Q: What does PW91 give for InTiO3 in R3c, #161 (remark: doubtful: it includes the strain energy of another functional's geometry)?
A: The energy of mixing from In2O3 and Ti2O3 in the R-3c structure is 88.98 meV/atom.